DFT results

P substituting for Te (site 3 of 3) in Zr5Te6 [P-3m1] (1 in 18) was studied in r2SCAN+SOC (remark: doubtful: it includes the strain energy of another functional's geometry), where its substitution energy E_sub equals -0.1 eV. Within vdW-DF-cx, Na substituting for Li in LiCl2 [P-1] (1 in 8) (remark: doubtful: it includes the strain energy of another functional's geometry) is found to have a substitution energy E_sub of 0.2 eV. Within r2SCAN+rVV10, the Sn_Zr defect in SrZrGeO5 [C2/c, no. 15] (1 out of 4) is found to have a substitution energy E_sub of 5.4 eV. Within MACE-MPA-0 (machine-learned potential), the Si_O defect in corundum-type titanium(III) oxide (1 out of 24) is found to have a substitution energy E_sub of 7.9 eV. The W_Ti defect in Ti6N (titanium nitride) [C2/m, no. 12] (1 out of 24) was studied in r2SCAN, where its substitution energy E_sub equals 0.8 eV. The S_Bi defect in SrZnBiF (strontium zinc bismuth fluoride) [P4/nmm, no. 129] (1 out of 8) was studied in PET-OMat-S (machine-learned potential), where its substitution energy E_sub equals -1.0 eV. The Rh_Ru defect in RuSn2 intermetallic [I4/mcm, no. 140] (1 out of 8) was studied in r2SCAN, where its substitution energy E_sub equals -0.9 eV. Pb substituting for In in Pd7In [Fm-3m] (1 in 4) was studied in SevenNet-0 (machine-learned potential), where its substitution energy E_sub equals 0.7 eV. Within r2SCAN, the Al_Ni defect in NiAgCu2 intermetallic [P4/mmm, no. 123] (1 out of 8) is found to have a substitution energy E_sub of -1.4 eV. The Pd_Pt defect in CaLaPt4 intermetallic [F-43m, no. 216] (1 out of 16) was studied in r2SCAN, where its substitution energy E_sub equals 0.5 eV. The Nb_Mo defect (next to 1 Mo and 7 Ta) in Ta4Mo3 intermetallic [R3m, no. 160] (1 out of 12) was studied in r2SCAN+SOC (remark: doubtful: it includes the strain energy of another functional's geometry), where its substitution energy E_sub equals 0.4 eV. Within r2SCAN, the Li_Mn defect (next to 12 Ni) in Mn2FeCo2Ni7 intermetallic [P4mm, no. 99] (1 out of 8) is found to have a substitution energy E_sub of 1.1 eV. Within LDA, the Ti_Zr defect (13-fold site) in Zr6RuBi2 intermetallic [P31m, no. 157] (1 out of 18) (remark: doubtful: it includes the strain energy of another functional's geometry) is found to have a substitution energy E_sub of 0.6 eV. The Ti_Si defect in gamma-nickel orthosilicate (1 out of 4) was studied in HSE06, where its substitution energy E_sub equals -0.9 eV. The Sc_Pt defect in Cu3Au-type VPt3 (1 out of 24) was studied in SOGGA (remark: doubtful: it includes the strain energy of another functional's geometry), where its substitution energy E_sub equals -0.9 eV. Within vdW-DF3-opt2, the Bi_Sc defect (4-fold site) in Sc5Co2Te (scandium cobalt telluride) [Fmmm, no. 69] (1 out of 20) (remark: doubtful: it includes the strain energy of another functional's geometry) is found to have a substitution energy E_sub of -0.2 eV.